DFT results

## S replacing Si at the coincidence interface between Si-terminated NiSi2(111) and Si-terminated 3C-SiC(111), solute coverage 1 atom per 1.13 nm², 9:13 coincidence cell, 13.9° rotation, SiC strained 2.9% and 2.9%
r²SCAN results
remark: not checked against measurements; an idealized interface, with no sites tried inside the SiC; the conductor would break within itself first
EFS^seg, bulk NiSi2 substitutional site to NiSi2 fracture surface (negative if bound): -1.61 eV

## Cl substituting for Ni at the coincidence interface of Si-terminated NiSi2(111) with Ti-terminated TiN(111), one solute atom per 0.88 nm², matched at 7:12 surface cells, rotated by 10.9°, TiN strained by -2.8% and -2.8%
r²SCAN results
remark: not checked against measurements; an idealized interface, with no sites tried inside the TiN; the conductor would break within itself first
EFS^seg, bulk NiSi2 substitutional site to NiSi2 fracture surface (negative if bound): -5.55 eV

## Cl substituting for Ni at the metastable form of the coincidence interface of Si-terminated NiSi2(111) with O-terminated α-quartz SiO2(0001), solute coverage 1 atom per 0.88 nm², 7:4 coincidence cell, 19.1° rotation, SiO2 strained 2.4% and 2.4%
r²SCAN results
remark: not checked against measurements; an idealized interface, with no sites tried inside the SiO2; the partner has distorted; the clean interface may be only metastable; a lower, rearranged form isn't counted; the fracture surfaces are metastable; the conductor would break within itself first; the bare oxygen-rich face may have a lower form
EFS^seg, bulk NiSi2 substitutional site to NiSi2 fracture surface (negative if bound): -7.18 eV